Calculated properties

Calculations on an atomically thin sheet of ordered Sn<sub>0.8</sub>Ge<sub>0.2</sub>S<sub>0.8</sub>Se<sub>1.2</sub> (space group Cm, monoclinic) (2 ML) with HSE06+D3(BJ) yield a calculated minimum direct band gap of 1.266 eV and a harmonic average of the effective mass of holes over crystal directions of 0.357 m_e.

Calculations on the (010) face of cadmium(II) telluride (space group Pnma, orthorhombic) (9.5 Å thin film) with sX-LDA yield a calculated minimum direct band gap of 1.949 eV. As measured, bulk CdTe (F-43m) has a band gap of 1.5 eV (bulk).

Calculations on a (110) film of Rb2TeO2F4 (about 10 Å thick ({10-10} on the underlying hexagonal axes), with Cs for the outermost Rb) with r2SCAN yield a calculated minimum direct band gap of 4.028 eV.

With r2SCAN, we obtain for the (100) surface of Si3C2Ge (space group Pmn21) (7.8 Å film) a calculated minimum direct band gap of 0.533 eV.